Calculated properties

Ga4PAsSb2 [#82], on the lattice of In4PAsSb2 by DFT (LDA) => mean nearest-neighbour distance 2.612 angstrom, mean distance between the gallium site and the 4 closest atoms 2.686 angstrom
ZrTiSe4 [P2/m], +2.4% biaxial strain in the (100) plane, other dimensions held by r2SCAN+D3(BJ) => mean nearest-neighbour distance 2.609 angstrom, shortest Zr–X distance (X in the first shell) 2.689 angstrom, longest Zr bond length in the first coordination shell 2.693 angstrom
ZrSn2S3Se3, sheet by DFT-r2SCAN => mean nearest-neighbour distance 2.593 angstrom, vertical distance between the top and bottom atoms 2.993 angstrom, a 6.533 angstrom, mean distance between the zirconium site and the 3 closest atoms 2.524 angstrom
Ni3Pd3FeMn [#38], +1.5% uniaxial strain along [010], other dimensions held by DFT-PBE => mean nearest-neighbour distance 2.597 angstrom, shortest Mn–X distance (X in the first shell) 2.604 angstrom, longest Mn bond length in the first coordination shell 2.738 angstrom
Sr2RuNbO6 [I4/m], +1.5% biaxial strain in the (001) plane, other dimensions held by DFT-PBEsol => mean nearest-neighbour distance 2.130 angstrom, shortest Sr–X distance (X in the first shell) 2.697 angstrom, longest Sr bond length in the first coordination shell 2.948 angstrom
W2NbS5Se, free-standing 2D crystal, +3% uniaxial strain along a shortest lattice vector, other dimensions held by DFT-PBE => mean nearest-neighbour distance 2.439 angstrom, vertical distance between the top and bottom atoms 3.261 angstrom, shortest S–X distance (X in the first shell) 2.406 angstrom, longest S bond length in the first coordination shell 2.484 angstrom
ordered Hf0.5Zr0.5O2 [#115], +4.5% biaxial strain in the (001) plane, other dimensions held by DFT-PBEsol => mean nearest-neighbour distance 2.104 angstrom, shortest Hf–X distance (X in the first shell) 2.100 angstrom, longest Hf bond length in the first coordination shell 2.100 angstrom
Mg2Pd3O8 [P63mc], +1.12% shear strain between [1-100] and [0001] by DFT-PBEsol => mean nearest-neighbour distance 1.980 angstrom, shortest Pd–X distance (X in the first shell) 1.976 angstrom, longest Pd bond length in the first coordination shell 2.030 angstrom
WVC2 [#25], -4.5% biaxial strain in the (001) plane, other dimensions held by DFT-r2SCAN => mean nearest-neighbour distance 2.077 angstrom, shortest W–X distance (X in the first shell) 2.116 angstrom, longest W bond length in the first coordination shell 2.129 angstrom
Tl2NCl [Pmn21], on the lattice of In2NCl by rev-vdW-DF2 => mean nearest-neighbour distance 2.585 angstrom, average first-shell bond length around the Tl site 2.718 angstrom
BiGeSbTe4 [#119], on the lattice of InGeSbTe4 by DFT-PBEsol => mean nearest-neighbour distance 2.927 angstrom, mean distance between the bismuth site and the 6 closest atoms 3.012 angstrom
zirconium monosulfide [#129], +2% biaxial strain in the (100) plane, other dimensions held by DFT-r2SCAN => mean nearest-neighbour distance 2.644 angstrom, shortest Zr–X distance (X in the first shell) 2.644 angstrom, longest Zr bond length in the first coordination shell 2.980 angstrom
InGaAl2N4 [Pm], +3% shear strain between [001] and [010] by DFT-PBE => mean nearest-neighbour distance 1.936 angstrom, shortest Al–X distance (X in the first shell) 1.854 angstrom, longest Al bond length in the first coordination shell 1.970 angstrom
NiO8F2, free-standing 2D crystal by DFT-PBEsol => mean nearest-neighbour distance 1.580 angstrom, vertical distance between the top and bottom atoms 3.893 angstrom, a 4.534 angstrom, mean distance between the fluorine site and the 4 closest atoms 2.269 angstrom
GaP [Pa-3], on the lattice of GaAs by DFT-PBEsol => mean nearest-neighbour distance 2.358 angstrom, mean distance between the phosphorus site and the 4 closest atoms 2.471 angstrom
MgPb2S2Se [#164], +3% biaxial strain in the (0001) plane, other dimensions held by DFT-PBEsol => mean nearest-neighbour distance 2.889 angstrom, shortest Pb–X distance (X in the first shell) 3.003 angstrom, longest Pb bond length in the first coordination shell 3.048 angstrom
ordered Sn0.5Si0.5C [#187], on the lattice of GeSiC2 by r2SCAN+rVV10 => mean nearest-neighbour distance 1.819 angstrom, mean distance between the tin site and the 3 closest atoms 1.819 angstrom
TiSeTe, free-standing 2D crystal by DFT-PBE => mean nearest-neighbour distance 2.629 angstrom, vertical distance between the top and bottom atoms 3.279 angstrom, a 3.647 angstrom, mean distance between the titanium site and the 6 closest atoms 2.674 angstrom
hcp Zn [P63/mmc], +2% uniaxial strain along [0001], other dimensions held by DFT-PBE => mean nearest-neighbour distance 2.632 angstrom, shortest Zn–X distance (X in the first shell) 2.632 angstrom, longest Zn bond length in the first coordination shell 3.020 angstrom
Pb5Ge7 [#143], on the lattice of Sn5Ge7 by DFT-PBE => mean nearest-neighbour distance 2.577 angstrom, mean distance between the lead site and the 4 closest atoms 2.759 angstrom
NiCoTiSi6 [#107], +4.5% uniaxial strain along [100], other dimensions held by DFT-PBE => mean nearest-neighbour distance 2.382 angstrom, shortest Co–X distance (X in the first shell) 2.291 angstrom, longest Co bond length in the first coordination shell 2.390 angstrom
AlGaNSb [#156], on the lattice of GaAlNAs by DFT-PBEsol => mean nearest-neighbour distance 2.048 angstrom, mean distance between the antimony site and the 4 closest atoms 2.505 angstrom
KSn2AsBr2 [P-6m2], +2.4% shear strain between [0001] and [11-20] by DFT-PBEsol => mean nearest-neighbour distance 3.042 angstrom, shortest Sn–X distance (X in the first shell) 2.927 angstrom, longest Sn bond length in the first coordination shell 3.353 angstrom
iron platinum [#44], +1.8% shear strain between [100] and [010] by DFT-PBEsol => mean nearest-neighbour distance 2.623 angstrom, shortest Pt–X distance (X in the first shell) 2.599 angstrom, longest Pt bond length in the first coordination shell 2.772 angstrom
Ca2Si [Pnma], on the lattice of Sr2Si by DFT-PBEsol => mean nearest-neighbour distance 3.133 angstrom, average first-shell bond length around the Ca site 3.212 angstrom
vanadium(III) oxychloride [#59], -2.4% biaxial strain in the (001) plane, other dimensions held by r2SCAN+D3(BJ) => mean nearest-neighbour distance 2.073 angstrom, shortest Cl–X distance (X in the first shell) 2.349 angstrom, longest Cl bond length in the first coordination shell 2.349 angstrom
TaPb2YO6 [#38], +4.5% uniaxial strain along [010], other dimensions held by DFT-PBE => mean nearest-neighbour distance 2.076 angstrom, shortest Y–X distance (X in the first shell) 2.223 angstrom, longest Y bond length in the first coordination shell 2.412 angstrom
SnIn3Cu2Au2 [#25], +2% biaxial strain in the (010) plane, other dimensions held by DFT-r2SCAN => mean nearest-neighbour distance 2.733 angstrom, shortest Cu–X distance (X in the first shell) 2.676 angstrom, longest Cu bond length in the first coordination shell 3.134 angstrom
NbPb2AlO6 [#25], on the lattice of ScPb2NbO6 by DFT-PBE => mean nearest-neighbour distance 2.017 angstrom, mean distance between the aluminum site and the 5 closest atoms 2.003 angstrom
CuFeRe2 [#25], -3.6% uniaxial strain along [001], other dimensions held by DFT-PBE => mean nearest-neighbour distance 2.609 angstrom, shortest Cu–X distance (X in the first shell) 2.605 angstrom, longest Cu bond length in the first coordination shell 2.669 angstrom
Pt3PdGe2Si2 [#6], on the lattice of PdNi3Ge2Si2 by DFT-PBE => mean nearest-neighbour distance 2.396 angstrom, mean distance between the platinum site and the 10 closest atoms 2.595 angstrom
Ti2Li4SiGeO10 [#115], +3.6% biaxial strain in the (001) plane, other dimensions held by DFT-PBEsol => mean nearest-neighbour distance 1.802 angstrom, shortest Li–X distance (X in the first shell) 2.101 angstrom, longest Li bond length in the first coordination shell 2.123 angstrom